(310)-oriented intermetallic CaCu₂Zn₉ surface (I4₁/amd) by r²SCAN => surface energy 1.19 J/m2